Computed values

compound & space group & method & remark & E_mix (ref. Sc2TaVO8 and Al2TaVO8, both I-4) [meV/atom] \\
\hline
tetragonal ScAlTaVO8 & I-4 & HSE06 & doubtful: it includes the strain energy of another functional's geometry & 74.36 \\